DFT results

Mg2MnTaO6 [P1], for T = 600 K / r²SCAN+U / frequency below which heat is carried (50%) 66 cm-1 / frequency below which heat is carried (90%) 251 cm-1
NASICON-type BaTi4(PO4)6, for T = 300 K / DFT-r2SCAN / frequency below which heat is carried (50%) 87 cm-1 / frequency below which heat is carried (90%) 304 cm-1
Rb2MnSe2 [Ibam], for T = 300 K / r²SCAN+rVV10 / frequency below which heat is carried (50%) 32 cm-1 / frequency below which heat is carried (90%) 87 cm-1
Y3VO6 [R-3], for T = 300 K / r²SCAN+U / frequency below which heat is carried (50%) 71 cm-1 / frequency below which heat is carried (90%) 191 cm-1
BiCrSe3 [P21/m], for T = 300 K / r²SCAN+rVV10 / frequency below which heat is carried (50%) 29 cm-1 / frequency below which heat is carried (90%) 84 cm-1
Tl2Hg3S4 [C2/c], at 300 K / r²SCAN+rVV10 / frequency below which heat is carried (50%) 19 cm-1 / frequency below which heat is carried (90%) 83 cm-1
Li4P2S6 [P-3m1], for T = 300 K / DFT-r2SCAN / frequency below which heat is carried (50%) 56 cm-1 / frequency below which heat is carried (90%) 172 cm-1
CuGaTe2 [R3m], at 300 K / r²SCAN+rVV10 / frequency below which heat is carried (50%) 36 cm-1 / frequency below which heat is carried (90%) 71 cm-1